DFT results

Within DFT-r2SCAN, tetragonal NiAu6Zn (#123) is found to have a plasma frequency of 6.35 eV, a rms Fermi velocity of 8.03 ×10⁵ m/s, a resistivity times mean free path of 10.4 ×10⁻¹⁶ Ω m², a lowest plasma frequency of 6.07 eV, a highest plasma frequency of 6.86 eV and a resistivity times mean free path along best axis of 9.41 ×10⁻¹⁶ Ω m². La2ScAg3Sn4 (P-4m2) was studied in DFT-r2SCAN, where its plasma frequency equals 2.30 eV, its rms Fermi velocity equals 4.79 ×10⁵ m/s, its resistivity times mean free path equals 54.5 ×10⁻¹⁶ Ω m², its lowest plasma frequency equals 0.94 eV, its highest plasma frequency equals 2.73 eV and its resistivity times mean free path along best axis equals 41.4 ×10⁻¹⁶ Ω m².